Computed values

crystal; case; functional; remark; ¹¹⁵In quadrupolar coupling constant C_Q [MHz]
amorphous InGaZnO4 of low density (5.24 g/cm³); "In atom (bonded to 5 O; to 6 O without the defect; 2.55 Å from the defect) at an O vacancy holding one H (charge -1; as H on metal; the missing O was bonded to 2 In, 1 Ga and 1 Zn; nearest metals Zn at 1.8 Å, Ga at 1.9 Å, In at 2.0 Å, In at 2.6 Å and In at 3.8 Å)"; HSE06 on r²SCAN geometries; "such values missed their lab check, which had only other elements; a learned potential made the glass; it may ionize in a larger cell; metals trap two of the electrons, and in HSE06 such forms are almost never as stable as charge +1"; -255